First-principles data

formula  symmetry  theory  remark  ΔH_mix relative to VHf2Se6 (P-31m) and VHf2S6 (P-31m) [meV atom⁻¹]
VHf2Se2S4  C2/m  r²SCAN  doubtful: it includes the strain energy of another functional's geometry  0.684